Simulation summary

At the transition-state theory on optB88-vdW//r2SCAN+rVV10 level, the reaction MoO2Br* + H2 → MoHO2* + HBr on amorphous HfO₂ with an OH density of 6.7 per nm², holding the product of O-H* + MoO₂Br₂ → O-MoO₂Br* + HBr (lateral cell area 1.19 nm², under 10 Pa of gas) (remark: not checked against measurements; one patch of a glass that a learned potential made) shows a base-10 logarithm of the per-site net rate in s⁻¹ at 150 °C, assuming no competing reactions of -11.7, a base-10 logarithm of the per-site net rate in s⁻¹ at 250 °C, assuming no competing reactions of -8.6, a base-10 logarithm of the per-site net rate in s⁻¹ at 350 °C, assuming no competing reactions of -6.7 and a base-10 logarithm of the per-site net rate in s⁻¹ at 450 °C, assuming no competing reactions of -5.4.